DFT results

[DFT-HSE06] monoclinic ZrO2 (P21/c), Pd on Zr's site, charge +2, spin 1, about C1 symmetry, nucleus: O with 1 Pd at 2.10 Å and 3 Zr at 2.20 to 2.53 Å, 3.13 Å from the atom with the most spin (remark: a lower, rearranged state exists): smallest-magnitude principal value of the ¹⁷O hyperfine tensor = -1.13 MHz, ¹⁷O HFC principal value Aii (second largest in magnitude) = -1.92 MHz, principal component of A(¹⁷O) with the largest absolute value = -15.5 MHz, core-polarisation term of the isotropic ¹⁷O HFCC = 4.01 MHz
[DFT-HSE06] corundum (aluminum oxide), (Hf_Al–C_O) defect complex, charge 0, spin 1/2, about C1 symmetry, nucleus: O with 4 Al at 1.87 to 1.94 Å, 2.83 Å from the atom with the most spin: smallest-magnitude principal value of the ¹⁷O hyperfine tensor = -3.41 MHz, ¹⁷O HFC principal value Aii (second largest in magnitude) = -3.44 MHz, principal component of A(¹⁷O) with the largest absolute value = -9.55 MHz, core-polarisation term of the isotropic ¹⁷O HFCC = 1.34 MHz
[DFT-HSE06] ordered Hf0.5Zr0.5O2 (Pc), Cr_Hf, polar orthorhombic phase, Hf and Zr in alternate (001) planes, charge -1, spin 3/2, about C1 symmetry, nucleus: O with 1 Cr at 2.00 Å, 1 Hf at 2.03 Å and 1 Zr at 2.15 Å, 2.0 Å from the atom with the most spin: smallest-magnitude principal value of the ¹⁷O hyperfine tensor = 0.89 MHz, ¹⁷O HFC principal value Aii (second largest in magnitude) = 2.15 MHz, principal component of A(¹⁷O) with the largest absolute value = 5.80 MHz, core-polarisation term of the isotropic ¹⁷O HFCC = -0.27 MHz
[DFT-HSE06] cubic Y2O3 (Ia-3), F on O's site next to Hf on Y's site, charge -1, spin 1/2, on the Y site with 6 O at a mean 2.28 Å, about C1 symmetry, nucleus: O with 4 Y at 2.23 to 2.28 Å, 4.06 Å from the atom with the most spin: smallest-magnitude principal value of the ¹⁷O hyperfine tensor = -10.6 MHz, ¹⁷O HFC principal value Aii (second largest in magnitude) = -10.9 MHz, principal component of A(¹⁷O) with the largest absolute value = -20.6 MHz, core-polarisation term of the isotropic ¹⁷O HFCC = 2.08 MHz
[DFT-HSE06] m-hafnia, Lu_Hf, charge 0, spin 1/2, about C1 symmetry, nucleus: O with 3 Hf at 2.04 to 2.16 Å, 2.71 Å from the atom with the most spin (remark: a lower, rearranged state exists): smallest-magnitude principal value of the ¹⁷O hyperfine tensor = 0.79 MHz, ¹⁷O HFC principal value Aii (second largest in magnitude) = 1.27 MHz, principal component of A(¹⁷O) with the largest absolute value = -35.9 MHz, core-polarisation term of the isotropic ¹⁷O HFCC = 10.4 MHz
[DFT-HSE06] α-quartz silica (P3221), (S_O–N_O) defect complex, charge 0, spin 1/2, about C1 symmetry, nucleus: O with 2 Si at 1.61 to 1.62 Å, 3.12 Å from the atom with the most spin: smallest-magnitude principal value of the ¹⁷O hyperfine tensor = -1.71 MHz, ¹⁷O HFC principal value Aii (second largest in magnitude) = -1.79 MHz, principal component of A(¹⁷O) with the largest absolute value = -5.15 MHz, core-polarisation term of the isotropic ¹⁷O HFCC = 0.68 MHz
[DFT-HSE06] magnesium oxide, (V_Mg–Ti_Mg) defect complex, charge -1, spin 1/2, about Cs symmetry, nucleus: O with 6 Mg at 2.08 to 2.14 Å, 4.69 Å from the atom with the most spin, mean of 2 alike: smallest-magnitude principal value of the ¹⁷O hyperfine tensor = -0.25 MHz, ¹⁷O HFC principal value Aii (second largest in magnitude) = -0.26 MHz, principal component of A(¹⁷O) with the largest absolute value = -0.74 MHz, core-polarisation term of the isotropic ¹⁷O HFCC = 0.04 MHz
[DFT-HSE06] zirconium silicate (I41/amd), (V_O–V_O) defect complex, charge -3, spin 1/2, about C1 symmetry, nucleus: O with 1 Si at 1.71 Å and 2 Zr at 2.12 to 2.20 Å, 3.9 Å from the atom with the most spin: smallest-magnitude principal value of the ¹⁷O hyperfine tensor = 4.19 MHz, ¹⁷O HFC principal value Aii (second largest in magnitude) = 7.47 MHz, principal component of A(¹⁷O) with the largest absolute value = 8.49 MHz, core-polarisation term of the isotropic ¹⁷O HFCC = -0.63 MHz
[DFT-HSE06] zinc oxide, (Li_Zn–Ag_Zn) defect complex, charge 0, spin 1, about Cs symmetry, nucleus: O with 2 Zn at 1.98 Å, 1 Li at 2.05 Å and 1 Ag at 2.10 Å, 2.1 Å from the atom with the most spin: smallest-magnitude principal value of the ¹⁷O hyperfine tensor = 10.4 MHz, ¹⁷O HFC principal value Aii (second largest in magnitude) = 17.1 MHz, principal component of A(¹⁷O) with the largest absolute value = -97.6 MHz, core-polarisation term of the isotropic ¹⁷O HFCC = 35.0 MHz
[DFT-HSE06] rutile SnO2 (P42/mnm), Cr on Sn's site, charge +1, spin 1/2, about D2h symmetry, nucleus: O with 1 Cr at 1.89 Å and 2 Sn at 2.15 Å, 1.89 Å from the atom with the most spin, mean of 2 alike (remark: the ground state is unsure): smallest-magnitude principal value of the ¹⁷O hyperfine tensor = 3.20 MHz, ¹⁷O HFC principal value Aii (second largest in magnitude) = -4.21 MHz, principal component of A(¹⁷O) with the largest absolute value = 11.4 MHz, core-polarisation term of the isotropic ¹⁷O HFCC = -8.17 MHz
[DFT-HSE06] hexagonal lanthana, Fe_La, charge +2, spin 7/2, about Cs symmetry, nucleus: O with 1 Fe at 1.91 Å and 3 La at 2.36 to 2.43 Å, 1.91 Å from the atom with the most spin: smallest-magnitude principal value of the ¹⁷O hyperfine tensor = -6.58 MHz, ¹⁷O HFC principal value Aii (second largest in magnitude) = -6.95 MHz, principal component of A(¹⁷O) with the largest absolute value = -12.5 MHz, core-polarisation term of the isotropic ¹⁷O HFCC = 3.78 MHz
[DFT-HSE06] monoclinic gallium(III) oxide, (S_O–Fe_Ga) defect complex, charge 0, spin 5/2, on the O site with 3 Ga at a mean 1.91 Å and the Ga site with 6 O at a mean 2.00 Å, about C1 symmetry, nucleus: O with 2 Ga at 1.84 Å and 1 Fe at 1.94 Å, 1.94 Å from the atom with the most spin: smallest-magnitude principal value of the ¹⁷O hyperfine tensor = -12.9 MHz, ¹⁷O HFC principal value Aii (second largest in magnitude) = -16.1 MHz, principal component of A(¹⁷O) with the largest absolute value = -19.6 MHz, core-polarisation term of the isotropic ¹⁷O HFCC = 2.98 MHz
[DFT-HSE06] bixbyite In2O3 (Ia-3), Al on In's site next to Al on In's site, charge +1, spin 1/2, on the In site with 6 O at a mean 2.18 Å and the In site with 6 O at a mean 2.19 Å, about C1 symmetry, nucleus: O with 1 Al at 1.88 Å and 2 In at 2.32 to 2.34 Å, with the most spin: smallest-magnitude principal value of the ¹⁷O hyperfine tensor = 69.3 MHz, ¹⁷O HFC principal value Aii (second largest in magnitude) = 70.0 MHz, principal component of A(¹⁷O) with the largest absolute value = -262 MHz, core-polarisation term of the isotropic ¹⁷O HFCC = 95.5 MHz
[DFT-HSE06] alpha-quartz GeO2 (P3121), F on O's site next to Y on Ge's site, charge -1, spin 1/2, about C1 symmetry, nucleus: O with 2 Ge at 1.73 to 1.78 Å, 1.78 Å from the atom with the most spin (remark: this charge is never the stable one): smallest-magnitude principal value of the ¹⁷O hyperfine tensor = -51.5 MHz, ¹⁷O HFC principal value Aii (second largest in magnitude) = -52.1 MHz, principal component of A(¹⁷O) with the largest absolute value = -76.6 MHz, core-polarisation term of the isotropic ¹⁷O HFCC = 5.33 MHz